Crystal & Space group & Case & Functional & Remark & Result \\
\hline
tantalum monocarbide & No. 225 & Zn dissolved, chemical-potential range limited by precipitation of the pure elements or by vacancies forming spontaneously, without other compounds as competing phases & r2SCAN & not checked against measurements & Q_int (equilibrium, Ta-rich, from the most stable site) 7.75 eV; Q_int (equilibrium, C-rich, from the most stable site) 8.38 eV \\
beta-silicon nitride & - & Hᵢ–Hᵢ center, charge -1, spin 1/2, about Cs symmetry, nucleus: Si with 4 N at 1.70 to 1.74 Å, 3.13 Å from the atom with the most spin & PBEsol on HSE06 geometries & this charge is never the stable one; the isotropic part lacks core polarization & ²⁹Si a_iso -118 MHz; ²⁹Si dipolar hyperfine coupling T (A∥ = a_iso + 2T) -5.76 MHz \\